First-principles data

Task: estimate the RPBE//rev-vdW-DF2 result for the dissociation of adsorbed HCOOH into adsorbed HCOO and H on O-precovered Mo(110) (6.2 O atoms per nm²) (cell cross-section 1.12 nm^2) (remark: the barrier may be too high, as the path starts above the reactants' lowest state).
Answer: activation energy (Ea) relative to the adsorbed reactant state 0.30 eV

Q: What does r²SCAN+rVV10//rev-vdW-DF2 give for SiH₃CH₃(ads) → SiH₂CH₃(ads) + H(ads) on TaSi₂(10-12) (Si termination, Ta precoverage 17.7 nm⁻²) (cell cross-section 1.53 nm^2) (remark: the same calculation in rev-vdW-DF2 missed its lab check on clean surfaces' barriers; it may split as it lands; the layer has a lower arrangement that the search missed; further bonds break past the saddle)?
A: The activation energy (Ea) relative to the adsorbed reactant state is 0.33 eV.

Q: What does rev-vdW-DF2 give for the surface dissociation step SiFI₂* + * → SiI₂* + F* on Si/Ti-terminated Ti₅Si₃(0001) (remark: this method missed its lab check; the program warned about an electronic state; the saddle has no imaginary mode on a rigid slab; the barrier may be too low, as DFT didn't follow the whole path)?
A: The activation energy (Ea) relative to the adsorbed reactant state is 0.67 eV.

Q: What does r²SCAN+rVV10//rev-vdW-DF2 give for CH₃CH₂CH₂* → CH₃CHCH₂* + H* on Ir(100) (remark: the same calculation in rev-vdW-DF2 missed its lab check)?
A: The activation energy (Ea) relative to the adsorbed reactant state is 0.17 eV.

Q: What does optB88-vdW//rev-vdW-DF2 give for Hf(NH₂)Br₄* → Hf(HBr)(NH)Br₃* on Hf/N-terminated HfN(100) (remark: the same calculation in rev-vdW-DF2 missed its lab check)?
A: The activation energy (Ea) relative to the adsorbed reactant state is 1.77 eV.

Q: What does rev-vdW-DF2 give for the reaction Ni(iPr-dad)2* → Ni(iPr-dad)* + iPr-dad* on Al-terminated NiAl(100) (iPr-dad: 1,4-diisopropyl-1,4-diazabutadiene) (remark: this method missed its lab check; the path may rise further; only an estimate, as no saddle converged)?
A: The activation energy (Ea) relative to the adsorbed reactant state is 0.09 eV and the apparent activation energy relative to the gas-phase reactant is -2.55 eV.

Task: estimate the RPBE//rev-vdW-DF2 result for CCHCHCHO* → CHCHCHC* + O* on Pt(111).
Answer: activation energy (Ea) relative to the adsorbed reactant state 1.62 eV

Q: What does r²SCAN+rVV10//rev-vdW-DF2 give for the reaction NH* → H* + N* on Al/Co-terminated CoAl(110) precovered with 14.3 Al per nm² (0.91 nm² cell) (remark: the same calculation in rev-vdW-DF2 missed its lab check on clean surfaces' barriers; the slab's lower magnetic state isn't used)?
A: The activation energy (Ea) relative to the adsorbed reactant state is 1.80 eV and the change in transition-state energy from the clean surface, with both energies relative to the gas is -0.45 eV.

Task: estimate the rev-vdW-DF2 result for Co(CH₂CHCH₂)(CO)₃(ads) → Co(CH₂CHCH)(CO)₃(ads) + H(ads) on CoSi₂(111) (Si termination, Cl precoverage 8.1 nm⁻²) (cell cross-section 1.49 nm^2) (remark: this method missed its lab check on clean surfaces' barriers; the surface itself rearranges; the barrier may be too high, as the path starts above the reactants' lowest state; the layer rearranges into a higher form than its reference, and a lower one may exist).
Answer: activation energy (Ea) relative to the adsorbed reactant state 2.01 eV

Q: What does RPBE//rev-vdW-DF2 give for the reaction CO* → C* + O* on Si-terminated tetragonal WSi2(112) precovered with 14.5 Si per nm² (1.24 nm² cell) (remark: the surface itself rearranges; the search may have missed a lower arrangement of the layer)?
A: The activation energy (Ea) relative to the adsorbed reactant state is 0.38 eV, the apparent activation energy relative to the gas-phase reactant is -0.15 eV and the change in transition-state energy from the clean surface, with both energies relative to the gas is -0.89 eV.

Task: estimate the r²SCAN+rVV10//rev-vdW-DF2 result for Cl loss from AlCl₃* to give AlCl₂* and Cl* on the Al-terminated (001) facet of θ-CuAl₂ already covered by 6.8 I adatoms per nm² (cell cross-section 1.46 nm^2) (remark: the same calculation in rev-vdW-DF2 missed its lab check on clean surfaces' barriers; the surface itself rearranges; the saddle has no imaginary mode on a rigid slab; the layer rearranges into a higher form than its reference, and a lower one may exist).
Answer: activation energy (Ea) relative to the adsorbed reactant state 1.18 eV

Q: What does r²SCAN+rVV10//rev-vdW-DF2 give for bond scission in RuH₂(PF₃)₄* yielding RuH(PF₃)₄* + H* on Al-terminated RuAl(100) after adsorption of an additional 14.9 Al atoms nm⁻² (cell cross-section 1.61 nm^2) (remark: the same calculation in rev-vdW-DF2 missed its lab check on clean surfaces' barriers; the layer is metastable)?
A: The activation energy (Ea) relative to the adsorbed reactant state is 0.18 eV and the apparent activation energy relative to the gas-phase reactant is -0.49 eV.